Simulation summary

Crystal, Case, Theory, Remark, Result
gaseous Hf(SMe)4, name: tetrakis(methanethiolato)hafnium, r²SCAN-D4//ωB97X-D3(BJ), not checked against measurements, vertical IE 8.12 eV; adiabatic ionization energy 7.94 eV; vertical electron affinity 0.45 eV; adiabatic electron affinity (EA_a) 1.05 eV; vertical photodetachment energy of the anion 1.40 eV
gaseous GaCl3(NCMe), name: (acetonitrile)trichlorogallium, B2GP-PLYP-D3(BJ)//ωB97X-D3(BJ), not checked against measurements, "vertical IE 10.56 eV; adiabatic ionization energy 9.89 eV; adiabatic electron affinity (anion is a weakly bound complex of fragments) 1.43 eV; VDE (fragmented anion, loosely held together) 3.68 eV"
gaseous Sc(NH2)2, name: diamidoscandium, r²SCAN-D4//ωB97X-D3(BJ), not checked against measurements, vertical IE 5.74 eV; adiabatic ionization energy 5.63 eV; vertical electron affinity 0.42 eV; adiabatic electron affinity (EA_a) 0.47 eV; vertical photodetachment energy of the anion 0.46 eV
gaseous GeCl3(NCO), name: trichloro(isocyanato)germane, r²SCAN-D4//ωB97X-D3(BJ), not checked against measurements, vertical IE 10.90 eV; adiabatic ionization energy 10.74 eV; vertical electron affinity 0.67 eV; adiabatic electron affinity (EA_a) 2.08 eV; vertical photodetachment energy of the anion 3.66 eV
gaseous ZnH(SiH3), name: hydrido(silyl)zinc, B2GP-PLYP-D3(BJ)//ωB97X-D3(BJ), not checked against measurements, vertical IE 9.52 eV; adiabatic ionization energy 8.95 eV; adiabatic electron affinity (EA_a) -0.02 eV; vertical photodetachment energy of the anion 0.64 eV
gaseous GeCl2, name: germanium dichloride, r²SCAN-D4//ωB97X-D3(BJ), this method's mean absolute error is over its lab check's limit, vertical IE 10.30 eV
gaseous InMe2(CF3), name: dimethyl(trifluoromethyl)indium, B2GP-PLYP-D3(BJ)//ωB97X-D3(BJ), not checked against measurements, vertical IE 9.74 eV; adiabatic ionization energy 8.40 eV; vertical electron affinity 0.12 eV; adiabatic electron affinity (EA_a) 0.90 eV; vertical photodetachment energy of the anion 1.78 eV
gaseous YCl2(OiPr), name: dichloro(isopropoxo)yttrium, ωB97M-V//ωB97X-D3(BJ), not checked against measurements, vertical IE 10.24 eV; adiabatic ionization energy 9.41 eV; vertical electron affinity 0.83 eV; adiabatic electron affinity (EA_a) 1.00 eV; vertical photodetachment energy of the anion 1.21 eV
gaseous SiH3(StBu), name: (tert-butanethiolato)silane, r²SCAN-D4//ωB97X-D3(BJ), not checked against measurements, vertical IE 8.70 eV; adiabatic ionization energy 8.45 eV
gaseous CuCp(OH2), name: aqua(cyclopentadienyl)copper, ωB97M-V//ωB97X-D3(BJ), not checked against measurements, "vertical IE 6.99 eV; adiabatic IP (cation undergoes rearrangement) 6.83 eV; vertical electron affinity 0.12 eV; adiabatic electron affinity (anion is a weakly bound complex of fragments) 0.26 eV; VDE (fragmented anion, loosely held together) 1.46 eV"
gaseous NiCp2, name: bis(cyclopentadienyl)nickel, ωB97M-V//ωB97X-D3(BJ), "may be wrong, to judge by measurements", vertical IE 6.92 eV
gaseous NiMe, name: methylnickel, ωB97M-V//ωB97X-D3(BJ), not checked against measurements, vertical IE 8.11 eV; adiabatic ionization energy 8.09 eV; vertical electron affinity 0.31 eV
gaseous GeH(OMe), name: hydrido(methoxo)germanium, r²SCAN-D4//ωB97X-D3(BJ), not checked against measurements, vertical IE 9.17 eV; adiabatic ionization energy 8.60 eV; vertical electron affinity 0.56 eV; adiabatic electron affinity (EA_a) 0.78 eV; vertical photodetachment energy of the anion 0.91 eV
gaseous Pd(PF3)2, name: bis(trifluorophosphine)palladium, ωB97M-V//ωB97X-D3(BJ), not checked against measurements, vertical IE 9.20 eV; adiabatic ionization energy 8.34 eV; vertical electron affinity 0.37 eV; adiabatic electron affinity (EA_a) 0.68 eV; vertical photodetachment energy of the anion 0.99 eV
gaseous AlH(iBu), name: hydrido(isobutyl)aluminium, ωB97M-V//ωB97X-D3(BJ), not checked against measurements, vertical IE 6.96 eV; vertical electron affinity 0.65 eV; adiabatic electron affinity (EA_a) 1.09 eV; vertical photodetachment energy of the anion 1.34 eV
gaseous VO(OiPr)2, name: diisopropoxooxovanadium, B2GP-PLYP-D3(BJ)//ωB97X-D3(BJ), not checked against measurements, vertical IE 7.23 eV; adiabatic ionization energy 7.12 eV; vertical electron affinity 0.41 eV; adiabatic electron affinity (EA_a) 0.90 eV; vertical photodetachment energy of the anion 1.36 eV
gaseous GeMe3(NSi2H6), name: (disilylamino)trimethylgermane, B2GP-PLYP-D3(BJ)//ωB97X-D3(BJ), not checked against measurements, vertical IE 8.99 eV; adiabatic ionization energy 8.46 eV
gaseous TaF4(NHtBu), name: (tert-butylamido)tetrafluorotantalum, B2GP-PLYP-D3(BJ)//ωB97X-D3(BJ), not checked against measurements, vertical IE 10.14 eV; vertical electron affinity 0.24 eV; adiabatic electron affinity (EA_a) 0.75 eV; vertical photodetachment energy of the anion 1.42 eV
gaseous Zn(OMe)2, name: dimethoxozinc, PBE0-D3(BJ)//ωB97X-D3(BJ), not checked against measurements, vertical IE 9.40 eV; adiabatic ionization energy 9.18 eV; adiabatic electron affinity (EA_a) 0.46 eV; vertical photodetachment energy of the anion 1.69 eV
gaseous VOCl3, name: trichlorooxovanadium, r²SCAN-D4//ωB97X-D3(BJ), not checked against measurements, vertical IE 11.45 eV; adiabatic ionization energy 11.40 eV; vertical electron affinity 2.50 eV; adiabatic electron affinity (EA_a) 3.10 eV; vertical photodetachment energy of the anion 3.46 eV
gaseous ZnCl(OtBu), name: (tert-butoxo)chlorozinc, r²SCAN-D4//ωB97X-D3(BJ), not checked against measurements, vertical IE 9.30 eV; adiabatic ionization energy 9.00 eV; adiabatic electron affinity (EA_a) 0.85 eV; vertical photodetachment energy of the anion 2.24 eV
gaseous TiCl(NMe2), name: chloro(dimethylamido)titanium, B2GP-PLYP-D3(BJ)//ωB97X-D3(BJ), not checked against measurements, vertical IE 6.81 eV; adiabatic ionization energy 6.60 eV
gaseous Ni(EtCp), name: (ethylcyclopentadienyl)nickel, PBE0-D3(BJ)//ωB97X-D3(BJ), -, vertical IE 6.48 eV
gaseous ZnCp2, name: bis(cyclopentadienyl)zinc, PBE0-D3(BJ)//ωB97X-D3(BJ), not checked against measurements, vertical IE 7.55 eV; adiabatic ionization energy 7.36 eV; adiabatic electron affinity EA_ad (anion undergoes rearrangement) 0.53 eV; anion vertical detachment energy (after anion rearrangement) 1.80 eV